Computed values

a-Y₂O₃ by r2SCAN+rVV10 (remark: a learned potential made the glass) → electronic dielectric constant 3.89, static dielectric constant 17.5
a-Si₂₃Ca₅.₁Zn₄.₄Zr₄O₆₃.₅ by r2SCAN+rVV10 (remark: a learned potential made the glass) → electronic dielectric constant 2.64, static dielectric constant 7.15